Calculated properties

Calculations on GaAgZr (space group C2/m, no. 12) with r²SCAN yield an average Ag-site bond length (10 nearest neighbors) of 2.939 Å.